Calculated properties

## SrSeO4 (space group P21/c), Sc substituting for Sr, 1 in 4
mTASK results
net spin moment of the cell: 1 μB
largest spin moment on one atom: 0.357 μB

## TiNbMoCo (space group F-43m), Ni substituting for Co, 1 in 8
GGA-PBEsol results
remark: doubtful
net spin moment of the cell: 0.000 μB
largest spin moment on one atom: 0.000 μB
spin polarisation near the Fermi level: 5.61 %

## monoclinic Zn10STe9 (space group #8), I-on-Te substitution (site 9 of 9), 5.56% I substitution
GGA-PBEsol results
remark: doubtful
net spin moment of the cell: 0.123 μB
largest spin moment on one atom: 0.014 μB

## triclinic rubidium gallium fluoride (Rb3GaF6) (space group #2), Co-on-Ga substitution, 1/4 substitution
r²SCAN results
net spin moment of the cell: 4 μB
largest spin moment on one atom: 3.204 μB

## tetradymite-type Sb2SeTe2, Ti-on-Sb substitution, 1/14 substitution
PBEsol+SOC results
remark: doubtful: the moment doesn't fit the electron count, so bands are partly filled on this k-mesh
net spin moment of the cell: 0.611 μB
largest spin moment on one atom: 0.452 μB
largest orbital moment on one atom, in size: 0.051 μB

## tetragonal indium gallium aluminum arsenide (InGa2AlAs4) (space group #121), neutral As-site vacancy, 32 atoms per supercell
r²SCAN results
remark: doubtful
net spin moment of the cell: 0.333 μB
largest spin moment on one atom: 0.041 μB

## wolframite-type GaTaO4 (space group #13), Se-on-Ga substitution, 1/4 substitution
r²SCAN results
net spin moment of the cell: 1 μB

## triclinic Mg2V2O7, As-on-O substitution (site 2 of 7), 7.14% As substitution
PBEsol+U results
net spin moment of the cell: 1 μB
largest spin moment on one atom: 0.957 μB

## tetragonal cerium palladium germanide (CePd2Ge2) (space group #139), In-on-Ge substitution, 25% In substitution
r²SCAN results
net spin moment of the cell: 1.824 μB
largest spin moment on one atom: 0.770 μB

## cubic calcium copper tin oxide (CaCu3Sn4O12) (space group #204), Se-on-O substitution, 1/24 substitution
r2SCAN-L results
net spin moment of the cell: 6 μB
largest spin moment on one atom: 0.622 μB

## rhombohedral rubidium lanthanum sulfide (RbLaS2) (space group #166), neutral Rb-site vacancy, 28 atoms per supercell
LDA results
remark: doubtful
net spin moment of the cell: 0.499 μB
largest spin moment on one atom: 0.032 μB

## Ag2CoAlF7 weberite, Cl-on-F substitution (next to 2 Co), 1/28 substitution
HSE results
net spin moment of the cell: 12 μB
largest spin moment on one atom: 2.748 μB